First-principles data

| formula | symmetry | system | method | remark | result |
|---|---|---|---|---|---|
| amorphous SiO2 with 4.1 F per nm² | - | etch step (*O)2SiF2 + COF2(g) → (*O)SiF3 + *OCOF (COF2 breaking the Si-O back bond), at the Si that starts bonded to F at 1.56, F at 1.58, O at 1.60 and O at 1.61 Å, whose 1.61 Å bond breaks, 1.45 nm² cell | r²SCAN+rVV10 | one edge is a state of the slab's back; one patch of a glass that a learned potential made; one site of one small amorphous model; the surface is metastable, as it has a lower form | highest occupied orbital energy of the initial slab on the absolute vacuum scale -8.84 eV; slab LUMO energy vs. vacuum before the reaction step -2.35 eV |
| surface decomposition of Al(C2H5)Br2* to Al(C2H5)Br* + Br* on the Al termination of Al3Ti(110) | - | - | rev-vdW-DF2 | this method puts whole depositions too far uphill | ΔE_rxn (species adsorbed separately) 0.13 eV |
| O-deficient site (V_O) with added N close to the a-Al2O3/a-In3GaZn2O8 interface | - | 6.7 Å into the amorphous In3GaZn2O8 from interface 2 | hybrid DFT (HSE06) | one site in one model; the glass itself may hold the carrier; includes a wider rearrangement of the stack; this method missed its lab check | +1/-1 CTL referenced to the VBM of amorphous In3GaZn2O8 1.98 eV |
| a-InGaZnO (In:Ga:Zn = 1:4:1) | - | O atom (bonded to 2 In, 1 Ga and 1 Zn; 3.62 Å from the defect) at an O vacancy (charge 0; the missing O was bonded to 3 Ga; nearest metals Ga at 1.5 Å, Ga at 1.7 Å, Ga at 2.3 Å, Ga at 3.1 Å and Zn at 3.1 Å) | DFT (r2SCAN) | such values missed their lab check; a learned potential made the glass | ¹⁷O NMR quadrupolar coupling parameter C_Q -3.15 MHz; asymmetry parameter η of the electric field gradient tensor 0.62 |
| FeSi-type RuSi | P213 | Cl_Si defect, in the growth that favours it most, with chemical potentials relative to the elements of -1.47 eV for Cl and -1.32 eV for Si | r²SCAN with HSE06 band edges | an unsure finite-size correction; not checked against measurements | E_form at the VBM (q = +1) 3.95 eV; E_form at the VBM (q = 0) 4.62 eV; defect formation energy E^f for a mid-gap Fermi level 4.32 eV |
| gaseous GeMe(OH) | - | name: hydroxo(methyl)germanium | ωB97X-D3(BJ) | - | vibrational zero-point energy 1.346 eV; harmonic wavenumber of the lowest-frequency vibration 43 cm^-1; highest harmonic vibrational frequency 3886 cm^-1 |
| oxygen-deficient brookite TiO2 with 1 O vacancy and 2 Ti-site Al per 16 f.u. | - | one quasi-random cell, stress-free | DFT (LDA) | the same calculation in r2SCAN+rVV10 missed its lab check; these methods wrongly put other TiO2 phases below rutile; the brookite cell's phonons weren't tested | ΔE vs. rutile -17.7 meV per formula unit |
| m-HfO2 | - | Ti_i defect, charge +4, atom: Ti with 5 O at 1.83 to 1.97 Å and 2 Hf at 2.62 to 2.83 Å, part of the defect | PBEsol ΔSCF on r²SCAN geometries | such values missed their lab check, which had only other elements; less sure, as charge may have moved towards the hole | Ti 2p core-level binding energy shift relative to substitutional Ti on the Hf site in charge state 0 0.35 eV |